DFT results

When V_O near the a-Al2O3/a-InGaZnO4 interface (3.2 Å into the amorphous Al2O3 from interface 1, at a site bonded to 4 Al) is calculated with HSE (remark: one site in one model; shallow levels aren't counted; the defect moves or rebonds away from this site; a lower structure may be missing), the q for E_VBM ≤ EF ≤ E_CBM in a-InGaZnO4 is 2 e.